Task: estimate the r2SCAN result for an undercoordinated Si atom with three O neighbours near the interface in model 4 of SiO$_2$ on Si(001) (3.3 Å into the amorphous SiO2 from interface 1, total charge +1, reaction: Si-H + H on an anion → bare Si + H2) (remark: one path at one site in one model; the same calculation in HSE06 missed its lab check).
Answer: energy of the initial state relative to the neutral dangling bond alone, H2 in the gas and a hole at the valence edge of Si -1.05 eV, energy of the transition state relative to the neutral dangling bond alone, H2 in the gas and a hole at the valence edge of Si -0.14 eV and energy of the final state relative to the neutral dangling bond alone, H2 in the gas and a hole at the valence edge of Si -0.31 eV